First-principles data

PBEsol predicts that the band of the antisymmetric Si-C stretch of CH3 bonded to Si (mixed with the rock of CH3 bonded to Si; 2 modes per cell) at the reacting site after the step O-H* + SiMe3(NMe2) → O-SiMe3* + HNMe2 on amorphous Al2O3 with 7.2 OH per nm² (1.1 nm² cell) (remark: not checked against measurements; one small patch, and a learned potential made the glass; the product may have lower forms; rough, from few k-points) has an in-plane IR intensity per cell (x + y) of 5.1 km/mol. r²SCAN on r²SCAN+rVV10 geometries gives intact adsorbed W(CO)6 on bare RuAl(110) (coverage 1.00 per nm²) (remark: at best metastable, as a reacted form is lower) a work function with the adsorbate present of 5.37 eV. ωB97X-D3(BJ) predicts that gaseous GaBr3(OMe2)⁺ (doublet, cation of: tribromo(dimethyl ether)gallium) has a q_Hirshfeld(Ga) of 0.45 e, a Hirshfeld q_min(Br) of -0.05 e, a highest Hirshfeld charge on any Br atom of 0.10 e, a Hirshfeld charge on the dimethyl ether ligand of 0.40 e, a Hirshfeld spin population ρ_spin(Ga) of 0.01 and a minimum Hirshfeld spin population on any Br atom of 0.00. RPBE predicts that rhenium replacing aluminum in cubic AlNi in Pm-3m, no. 221 (remark: it's magnetic in only some functionals) has a local magnetic moment of the Re defect atom, positive when parallel to the cell's total moment of 0.00 Bohr magnetons.